Computed values

We ran PBEsol on YGaF6 (space group Fm-3m, No. 225) (remark: doubtful) and found that its orientationally averaged effective hole mass (harmonic average) is 3.785 m₀. When Cd2Hg2SeTe3 (space group P3m1, No. 156) is calculated with MVS, the orientationally averaged effective hole mass (harmonic average) is 0.290 m₀. We ran HSE06+D3(BJ) on Ga2SeS4 (space group C2/m) and found that its orientationally averaged effective hole mass (harmonic average) is 0.693 m₀, its Hill-averaged shear modulus G_H is 19.24 GPa, its polycrystalline Young's modulus (Hill) is 46.64 GPa, its highest zone-center phonon frequency of the computed cell is 428.2 cm-1 and its Poisson's ratio (Voigt–Reuss–Hill average) is 0.212. We ran PBEsol on K2SnBr4 (space group C2/m, No. 12) and found that its orientationally averaged effective hole mass (harmonic average) is 0.924 m₀, its Hill-averaged shear modulus G_H is 7.14 GPa, its polycrystalline Young's modulus (Hill) is 18.23 GPa, its Poisson's ratio (Voigt–Reuss–Hill average) is 0.276 and its polycrystalline longitudinal sound velocity is 2.542 km/s. When PbAl4Sb4S (space group R3m) is calculated with r2SCAN+rVV10, the orientationally averaged effective hole mass (harmonic average) is 0.264 m₀. When Cs2PbCl2At2 (space group I4/mmm, No. 139) is calculated with r2SCAN, the orientationally averaged effective hole mass (harmonic average) is 0.843 m₀. We ran HISS on Ca2MgVO4 (space group Cmmm, No. 65) (remark: not the ground state; doubtful) and found that its orientationally averaged effective hole mass (harmonic average) is 5.067 m₀. When In2Al4P5As (space group P3m1, No. 156) is calculated with TASK, the orientationally averaged effective hole mass (harmonic average) is 0.389 m₀. When Ca2BiTaO6 (space group R-3, No. 148) is calculated with PBEsol, the orientationally averaged effective hole mass (harmonic average) is 0.571 m₀, the Hill-averaged shear modulus G_H is 63.14 GPa, the polycrystalline Young's modulus (Hill) is 163.7 GPa, the C11 is 249.4 GPa and the C12 is 117.2 GPa. When Cs2O8IBr (space group I-4m2, No. 119) is calculated with PBEsol (remark: doubtful), the orientationally averaged effective hole mass (harmonic average) is 4.916 m₀. When NaHBrI (space group Pm, No. 6) is calculated with PBEsol (remark: doubtful), the orientationally averaged effective hole mass (harmonic average) is 1.015 m₀. We ran OFR2 on Sn3TeSeI2 (space group Cm, No. 8) (remark: doubtful) and found that its orientationally averaged effective hole mass (harmonic average) is 0.311 m₀.